Calculated properties

r2SCAN run on RuNbO₄ (P4̄2₁m) finished: cell volume per atom = 11.1 Å^3/atom